Simulation summary

With r2SCAN, we obtain for the (021) surface of Pd2Cu11Zn7 (Pmmm) a surface energy σ of 1.4 J/m2. With r2SCAN+D4, we obtain for the (0001) surface of PtTe (R-3m) a surface energy σ of 0.3 J/m2. Calculations on SrCaHgSbAs (Cmc21) (temperature: 300) with Boltzmann equation in PET-MAD, on a structure that the potential relaxed and DFT didn't yield a ratio of coherences' conductivity κC to total lattice thermal conductivity at 300 K (Boltzmann equation, machine-learned force field) of 10.65 %, a four-phonon scattering rate normalized to the total rate for heat-carrying phonons at 300 K (BTE with MLP force constants) of 7.9 %, a MFP below which phonons contribute 50% of κ_lat at 300 K (ML potential, BTE) of 24.7 nm, a lattice thermal conductivity κa at 300 K (Boltzmann transport, ML potential) of 1.37 W/mK, a lattice thermal conductivity along the b axis at 300 K from the Boltzmann transport equation with a machine-learning potential of 0.76 W/mK and a MLIP-based BTE lattice thermal conductivity along c at 300 K of 0.88 W/mK. Calculations on the (010) surface of monoclinic Fe1 Gd1 O6 Pb1 Ti1 (#7) with r2SCAN yield an E_vac − E_VBM of 5.7 eV.